DFT results

We ran r2SCAN+rVV10 on a free-standing (001) film of 6 cation layers cut from polar orthorhombic (Pca21) ZrO2 (polar axis c, at -3% biaxial strain, with 1 × (OH⁻ added on the positive face and H⁺ added on the negative face) per 25 Å² cell) (remark: not checked against measurements) and found that its layer-averaged cation Bader charge (cation layer 1, numbered from the positive face of the polarisation) is 2.63 e, its layer-averaged cation Bader charge (cation layer 2, numbered from the positive face of the polarisation) is 2.67 e, its layer-averaged cation Bader charge (cation layer 3, numbered from the positive face of the polarisation) is 2.68 e, its layer-averaged cation Bader charge (cation layer 4, numbered from the positive face of the polarisation) is 2.67 e, its layer-averaged cation Bader charge (cation layer 5, numbered from the positive face of the polarisation) is 2.67 e and its layer-averaged cation Bader charge (cation layer 6, numbered from the positive face of the polarisation) is 2.63 e.